DFT results

Task: estimate the PBE+D3(BJ) result for a Vac_Mo[0] center (next to 3 S and 3 Te) in TiMo3S4Te4 [P3m1, no. 156] (36-atom cell, chemical potentials of the pure elements).
Answer: formation energy 3.92 eV

Task: estimate the r2SCAN meta-GGA result for an In_As[0] center (site 2 of 2) in ordered In0.8Ga0.2As0.4Sb0.6 [Cm, no. 8] (30-atom cell, chemical potentials of the pure elements).
Answer: formation energy 1.90 eV

Task: estimate the r²SCAN+rVV10 result for a S_i[0] center in ordered Sn0.25Ge0.75S0.5Se0.5 [Pm, no. 6] (32-atom cell, chemical potentials of the pure elements).
Answer: formation energy 1.00 eV

Task: estimate the DFT (PBEsol) result for a neutral As vacancy (next to 4 In) in In2AlAs3 [I-4m2] (30-atom cell, from the pure elements) (remark: doubtful).
Answer: formation energy 2.23 eV

Task: estimate the PBEsol+D3(BJ) result for a neutral O vacancy (next to 1 Al and 2 Ga) in InGaAl2O6 [Cm] (30-atom cell, from the pure elements) (remark: doubtful: it includes the strain energy of another functional's geometry).
Answer: formation energy 4.34 eV

Task: estimate the SevenNet-0 (machine-learned potential) result for a neutral Hf vacancy (site 3 of 4) in Hf4ZrN5 [Cm] (30-atom cell, from the pure elements).
Answer: formation energy 2.17 eV

Q: What does MACE-MPA-0 (machine-learned potential) give for a Vac_Mo[0] center in MoGe2 (molybdenum digermanide) [Pnma, no. 62] (molybdenum-rich, 24 atoms/cell)?
A: The formation energy is 1.68 eV.

Task: estimate the DFT (PBE) result for a Pd_Si[0] center (site 9 of 10) in TiCoPd3Si10 [Cm, no. 8] (45-atom cell, chemical potentials of the pure elements).
Answer: formation energy -1.22 eV

Q: What does DFT-LDA give for an O_i[0] center in delta-molybdenum mononitride [P6_3mc, no. 186] (molybdenum-rich, 32 atoms/cell) (remark: doubtful)?
A: The formation energy is 3.87 eV.

Q: What does MACE-MPA-0 (machine-learned potential) give for a neutral Se-on-Pt antisite in PtSeTe [P3m1] (27-atom cell, from the pure elements) (remark: doubtful: it relaxed to a cell whose proportions differ from the given one's by over 8%)?
A: The formation energy is 1.58 eV.

Q: What does SevenNet-0 (machine-learned potential) give for a H_i[0] center in Al (aluminum) (27-atom cell, chemical potentials of the pure elements)?
A: The formation energy is 0.77 eV.

Task: estimate the SCAN result for a neutral Si-on-C antisite in Si7C [P-43m] (32-atom cell, Si-rich) (remark: doubtful: it includes the strain energy of another functional's geometry).
Answer: formation energy -0.35 eV